First-principles data

## CsCu3O2 (space group P-3m1, #164), temperature: 900, bands: hse06, carriers: electrons, doping: 19
r2SCAN's bands fitted to HSE06's (with spin-orbit coupling) results
band-gap energy of the bands employed, from HSE06 with spin-orbit coupling (SOC): 2.76 eV

## MgZn2Sb3 (space group P21/c), temperature: 600, bands: hse06, carriers: holes, doping: 19
r2SCAN's bands fitted to HSE06's (with spin-orbit coupling) results
band-gap energy of the bands employed, from HSE06 with spin-orbit coupling (SOC): 0.74 eV

## Tl3InSe4 (space group I-42m), temperature: 600, bands: hse06, carriers: electrons, doping: 19
r2SCAN's bands fitted to HSE06's (with spin-orbit coupling) results
band-gap energy of the bands employed, from HSE06 with spin-orbit coupling (SOC): 0.85 eV

## SeTe2 (space group P2/c, #13), temperature: 300, bands: hse06, carriers: holes, doping: 19
r2SCAN's bands fitted to HSE06's (with spin-orbit coupling) results
band-gap energy of the bands employed, from HSE06 with spin-orbit coupling (SOC): 1.18 eV